At the PBEsol on rescaled r²SCAN geometries level, a freestanding (110) thin film (t = 1.06 nm) of IrAl (space group Pm-3m) (5 atomic planes, ordered array of 7.9 Cl adatoms per nm² on the upper surface, at 300 K, current flow in the [001] direction) (remark: not checked against measurements; the adsorbed atoms are so close that they probably repel and overlap) shows a ballistic conductance per unit width of 9.19 G₀/nm, a ballistic electrical conductance divided by cross-section area of 0.673 ×10¹⁵ S/m², a ratio of ballistic conductance per cross-sectional area to that of the bulk of 1.97, a conductivity relative to bulk at the same constant relaxation time of 1.77 and a ballistic conductance relative to the clean film along the same crystal direction of 0.839.